Computed values

Compound	Space group	Theory	Remark	Result
B2 Be1 O5 Zn1	P21/c, No. 14	a learned potential, on a structure that the potential relaxed and DFT didn't	-	volume by a learned potential, on a structure that it relaxed and DFT didn't 9.80 Å³ per atom; formation energy by a learned potential, on a structure that it relaxed and DFT didn't -2.612 eV per atom; energy above rivals by a learned potential, on a structure that it relaxed and DFT didn't 45 meV per atom
Cl6 Cs2 Pb1	P-3m1, No. 164	HSE06	-	calculated band gap 2.49 eV
Ag1 P1 Sb6 Te2	R-3m, No. 166	r2SCAN, from the optical spectrum	-	plasma energy of the free electrons 4.51 eV
I6 Sn1 Th1	P-31c, No. 163	r2SCAN+rVV10	-	formation energy -1.03 eV per atom
K4 Sn5	I4mm, No. 107	r²SCAN	-	formation energy -0.20 eV per atom
Ge2 Sn1 Te3	P3m1, No. 156	r2SCAN+rVV10	-	formation energy -0.11 eV per atom
Lu1 Si6 Th2	P6/mmm, No. 191	r²SCAN	-	volume 19.7 Å³ per atom
MgGeAs2	I-42d	PBE	-	magnetic moment 0.00 μB per atom
H1 Sc1 Se1	P-6m2, No. 187	r2SCAN+rVV10	-	formation energy -1.45 eV per atom
KCu3Se2	P-3m1	HSE06	-	calculated band gap 2.06 eV
vacancy-ordered double perovskite Cs2PtBr6	Fm-3m, No. 225	r2SCAN+rVV10	-	density 5.26 g/cm³; cohesive energy 3.08 eV/atom
C4 Li1 Na1 Si2	P3m1, No. 156	the Wannier-Mott model (on r2SCAN's masses and permittivity)	by the Wannier-Mott model	calculated binding energy of the exciton that the optical gap counts 0.08 eV